DFT-HSE06 gives Mg₃Cd₂ZnSe₆ (No. 156) a lattice constant a of 4.228 Å, a lattice constant c of 20.67 Å, a density of 4.343 g/cm³ and a mean distance to the nearest neighbour of 2.569 Å.
PET-MAD-S 1.6 (machine-learned potential) predicts that Hg₃Cd₅S₇Se (No. 156) has an elastic constant C44 of 11.52 GPa, a Poisson's ratio (Hill average) of 0.387, a longitudinal speed of sound in a polycrystal of 3.589 km/s, a transverse speed of sound in a polycrystal of 1.541 km/s and an elastic Debye temperature of 174.9 K.
GLLB-SC predicts that K2LiGaF6 (Fm-3m) (at 2.5 GPa) has a mean electron effective mass of 0.86 m_e.
DFT-HSE06 gives Zr₄N₂O₅ (No. 108) (+2% biaxial strain in the (110) plane, other dimensions held) a theoretical band gap of 3.57 eV.
HSE12 predicts that a sheet of Sn2SeTe (+2.4% biaxial strain in its plane) has an electron affinity of 3.43 eV.
SCAN+rVV10 predicts that Sr₂Cu₂Cr₂TeS₅ (No. 6) (remark: doubtful) has a hole mass (harmonic mean over directions) of 1.072 m_e.
MS-B86bl gives Fe₂PtPd₃Rh₂ (No. 47) a theoretical band gap of 0.00 eV.
r²SCAN+D3(BJ) gives CdIrF₆ (No. 148) a volume of 13.6 Å³/atom.